First-principles data

Q: What does B1WC give for SrTe3 (#113)?
A: The theoretical band gap is 1.35 eV.

Q: What does PBEsol give for MoMnIrGe (F-43m) (+1% uniaxial strain along [001]) (remark: doubtful)?
A: The density is 12.60 g/cm³, the mean distance to the nearest neighbour is 2.611 Å, the shortest distance from Ir to its first shell of neighbours is 2.611 Å, the longest distance from Ir to its first shell of neighbours is 2.611 Å and the mean transverse strain is -0.357 %.

Q: What does HSE06 give for Au4Cu3In (#139) (remark: doubtful: it includes the strain energy of another functional's geometry)?
A: The formation energy is -0.12 eV/atom.

Task: estimate the GW (G0W0 from PBE) result for Fe (elemental iron) (#225).
Answer: spin polarisation near the Fermi level -10.93 %

Q: What does PBEsol give for Ca4ZnTe4S (#71)?
A: The hole mass (harmonic mean over directions) is 0.371 m_e.

When V2AlC (P63/mmc) is measured, the band gap is 0 eV (MAX phase, a metal, no gap).
Task: estimate the LDA result for vanadium aluminium carbide MAX phase (#194).
Answer: theoretical band gap 0.00 eV

Task: estimate the PBEsol result for TlPbI2Br (#47) (under 1.5 GPa pressure) (remark: doubtful).
Answer: electron effective mass 0.49 m_e

Task: estimate the rev-vdW-DF2 result for Sn4GeS4Se6 (#156) (remark: doubtful: the gap is so narrow that the bands may be crossed or inverted).
Answer: theoretical band gap 0.13 eV

Q: What does HSE12s give for LaHfPO6 (#149) (constrained to the LaHfSbO6 lattice)?
A: The theoretical smallest direct gap is 4.619 eV.

Task: estimate the r2SCAN0 result for CsGeSb (#186).
Answer: theoretical smallest direct gap 1.223 eV

Task: estimate the r2SCAN result for V3Ge (Pm-3n) (on the lattice of V3Sn).
Answer: mean distance to the nearest neighbour 2.540 Å and mean distance from the Ge site to its 12 nearest neighbours 2.759 Å

Q: What does r2SCAN give for Fe2PdPt6 (#12)?
A: The theoretical band gap is 0.00 eV.

Task: estimate the PBEsol result for Nb3V3Fe2 (#69) (Fmmm site ordering, fraction of unlike pairs = 75%).
Answer: theoretical band gap 0.00 eV

Q: What does r2SCAN+D3(BJ)-ATM give for WReS2Te2 (Cm)?
A: The volume is 21.9 Å³/atom.

Task: estimate the r2SCAN result for BaPbRhGe2 (#107).
Answer: density of states within about 0.2 eV of the Fermi level 0.359 states/eV per atom

Task: estimate the HSE03 result for Al2GaP2As (#107) (biaxially strained by +1% in the (110) plane).
Answer: theoretical band gap 0.00 eV

Task: estimate the PBEsol result for Zr2GaB (#166).
Answer: formation energy -0.51 eV/atom

Task: estimate the PBEsol result for LaCoAs (I41md).
Answer: bulk modulus 113 GPa

Task: estimate the PET-OMAD-S (machine-learned potential) result for Nb3W4Mo (#139).
Answer: volume 16.3 Å³/atom

Task: estimate the PET-OMat-S (machine-learned potential) result for InGa6P7 (#119) (biaxially strained by +2% in the (110) plane, cell otherwise fixed).
Answer: energy relative to the unstrained cell 8.566 meV/atom and mean in-plane stress, positive in tension 3.040 GPa

Task: estimate the PBEsol result for VCrMnGe (#216) (remark: doubtful).
Answer: bulk modulus 222 GPa

Q: What does MACE-MPA-0 (machine-learned potential) give for Ge5SnS5Se (#156)?
A: The shear modulus (Hill average) is 16.50 GPa, the Young's modulus (Hill average) is 43.09 GPa, the elastic constant C11 is 80.97 GPa, the elastic constant C12 is 28.82 GPa, the elastic constant C13 is 30.04 GPa and the elastic constant C33 is 32.73 GPa.

Task: estimate the SOGGA result for As2Te5 (#12) (biaxially strained by +2% in the (100) plane).
Answer: density of states within about 0.2 eV of the Fermi level 0.157 states/eV per atom

Task: estimate the WC result for yttrium hypocarbide electride (biaxially strained by +1.5% in the (10-10) plane).
Answer: density of states within about 0.2 eV of the Fermi level 0.933 states/eV per atom and mean Fermi velocity 2.190 10⁵ m/s